compound	system	theory	remark	infrared band strength per cell, summed over the two in-plane axes [km/mol]
hydroxylated (0001) surface of α-Al₂O₃ at a bridging OH coverage of 15.3 nm⁻²	band of the bend of OH bonded to two Al (mixed with the bend of OH bonded to two Al and Ru; the lower in wavenumber of 2 such; one mode per cell) at the reacting site after the step O-H* + RuCp2 → O-Ru(C5H5)* + CpH, 1.4 nm² cell	GGA-PBEsol	not checked against measurements; the product may have lower forms; less sure, as it couples to atoms that were held; rough, from few k-points	22